According to r2SCAN+rVV10 shifted to the HSE06 gap, C<sub>8</sub>H<sub>8</sub>Cu<sub>3</sub>I<sub>3</sub>N<sub>6</sub>S (space group P-1, No. 2) has a principal refractive index at 589 nm (41° from a) of 1.88, a n(589 nm) at 47° from c of 2.07 and a principal refractive index at 589 nm (38° from b) of 2.15.

According to r2SCAN shifted to the HSE06 gap with spin–orbit coupling, rubidium thallium gallium chloride (RbTlGa<sub>2</sub>Cl<sub>8</sub>) (space group R-3, No. 148) has a refractive index perpendicular to the c axis at 589 nm of 1.75 and a n<sub>c</sub>(589 nm) of 1.77.

According to r2SCAN+rVV10 shifted to the HSE06 gap, C<sub>6</sub>H<sub>4</sub>CuNO<sub>2</sub> (space group Fdd2, No. 43) has a refractive index at 589 nm for light polarized along a of 1.98, a refractive index along the b axis at 589 nm of 2.21 and a n<sub>c</sub>(589 nm) of 2.06.

At the r2SCAN+U shifted to the HSE06 gap level, MnTiTaO6 (space group P42nm) shows a refractive index perpendicular to the c axis at 589 nm of 2.32 and a n<sub>c</sub>(589 nm) of 2.56.

According to r2SCAN shifted to the HSE06 gap, CaAl<sub>2</sub>As<sub>2</sub>O<sub>7</sub> (space group R32, No. 155) has a refractive index perpendicular to the c axis at 589 nm of 1.81 and a n<sub>c</sub>(589 nm) of 1.71.

At the r2SCAN+rVV10 shifted to the HSE06 gap level, TlTaOI<sub>4</sub> (space group C2, No. 5) shows a refractive index along the b axis at 589 nm of 2.92, a n(589 nm) for E ⊥ bc of 3.61 and a n<sub>c</sub>(589 nm) of 4.09.

According to r2SCAN+U+rVV10 shifted to the HSE06 gap, calcium manganese iodide (Ca<sub>3</sub>MnI<sub>8</sub>) (space group R-3m, No. 166) has a refractive index perpendicular to the c axis at 589 nm of 2.05 and a n<sub>c</sub>(589 nm) of 2.02.

At the r2SCAN shifted to the HSE06 gap level, calcium holmium copper sulfide (CaHoCuS<sub>3</sub>) (space group Cmcm, No. 63) shows a refractive index at 589 nm for light polarized along a of 2.65, a refractive index along the b axis at 589 nm of 2.58 and a n<sub>c</sub>(589 nm) of 2.63.

According to r2SCAN shifted to the HSE06 gap, NaScP<sub>2</sub>S<sub>6</sub> (space group Fdd2, No. 43) has a refractive index at 589 nm for light polarized along a of 2.15, a refractive index along the b axis at 589 nm of 2.23 and a n<sub>c</sub>(589 nm) of 2.34.

At the r2SCAN+U shifted to the HSE06 gap level, copper indium chromium oxide (Cu<sub>2</sub>InCrO<sub>4</sub>) (space group P-3m1, No. 164) shows a refractive index perpendicular to the c axis at 589 nm of 2.38 and a n<sub>c</sub>(589 nm) of 2.17.

According to r2SCAN shifted to the HSE06 gap, silver chromium tin sulfide (Ag<sub>2</sub>Cr<sub>2</sub>SnS<sub>6</sub>) (space group C2/m, No. 12) has a refractive index along c* at a wavelength of 589 nm of 2.79, a RI (λ = 589 nm, close to the ac-plane normal) of 2.94 and a principal refractive index at 589 nm (8° from a) of 2.98.

According to r2SCAN+rVV10 shifted to the HSE06 gap, Ba4GeAs4 (space group P42/nmc) has a refractive index perpendicular to the c axis at 589 nm of 3.28 and a n<sub>c</sub>(589 nm) of 3.55.

At the r2SCAN shifted to the HSE06 gap level, potassium octafluorotantalate (space group P6<sub>3</sub>mc, No. 186) shows a refractive index perpendicular to the c axis at 589 nm of 1.48 and a n<sub>c</sub>(589 nm) of 1.49.

According to r2SCAN+rVV10 shifted to the HSE06 gap, francium lead chloride (FrPb<sub>2</sub>Cl<sub>5</sub>) (space group I4/mcm, No. 140) has a refractive index perpendicular to the c axis at 589 nm of 2.09 and a n<sub>c</sub>(589 nm) of 2.01.

According to r2SCAN shifted to the HSE06 gap, lithium cadmium iridium fluoride (Li<sub>2</sub>CdIrF<sub>8</sub>) (space group Cmmm, No. 65) has a refractive index at 589 nm for light polarized along a of 1.56, a refractive index along the b axis at 589 nm of 1.66 and a n<sub>c</sub>(589 nm) of 1.61.

At the r2SCAN+rVV10 shifted to the HSE06 gap level, C36H16F10O2 (space group P-1) shows a principal refractive index at 589 nm (45° from a) of 1.58, a principal refractive index at 589 nm (38° from b) of 1.93 and a n (λ = 589 nm, E along another direction 45° from a) of 3.44.

At the r2SCAN+rVV10 shifted to the HSE06 gap level, C<sub>7</sub>H<sub>11</sub>ClCuN<sub>2</sub>O (space group P-1, No. 2) shows a principal refractive index at 589 nm (14° from a) of 1.60, a principal refractive index at 589 nm (48° from b) of 1.78 and a n(589 nm) at 35° from c of 1.83.

According to r2SCAN shifted to the HSE06 gap, LiSeH (space group Ama2, No. 40) has a refractive index at 589 nm for light polarized along a of 1.85, a refractive index along the b axis at 589 nm of 1.89 and a n<sub>c</sub>(589 nm) of 1.89.

At the r2SCAN shifted to the HSE06 gap level, Pr2SiO4Te (space group P21/c) shows a n(589 nm) at 37° from c of 2.29, a principal refractive index at 589 nm (42° from a) of 2.34 and a refractive index along the b axis at 589 nm of 2.50.

According to r2SCAN+rVV10 shifted to the HSE06 gap, C<sub>5</sub>H<sub>8</sub>N<sub>4</sub>O (space group P2<sub>1</sub>/c, No. 14) has a refractive index along the b axis at 589 nm of 1.59, a n (λ = 589 nm, E nearly ⊥ bc) of 1.63 and a n(589 nm) at 5° from c of 1.91.

At the r2SCAN shifted to the HSE06 gap level, CaBeSiO<sub>4</sub> (space group Cm, No. 8) shows a n(589 nm) at 3° from c of 1.63, a refractive index along the b axis at 589 nm of 1.64 and a n (λ = 589 nm, E nearly ⊥ bc) of 1.66.

According to r2SCAN shifted to the HSE06 gap, Ag5PS4Cl2 (space group Amm2) has a refractive index at 589 nm for light polarized along a of 2.45, a refractive index along the b axis at 589 nm of 2.53 and a n<sub>c</sub>(589 nm) of 2.42.

At the r2SCAN shifted to the HSE06 gap level, barium thorium ruthenium oxide (Ba<sub>2</sub>ThRuO<sub>6</sub>) (space group C2/m, No. 12) shows a refractive index along the b axis at 589 nm of 2.20, a n(589 nm) at 6° from c of 2.22 and a n (λ = 589 nm, E nearly ⊥ bc) of 2.32.

At the r2SCAN shifted to the HSE06 gap level, PbLa2F8 (space group C2/m) shows a principal refractive index at 589 nm (37° from a) of 1.69, a refractive index along the b axis at 589 nm of 1.72 and a n(589 nm) at 15° from c of 1.72.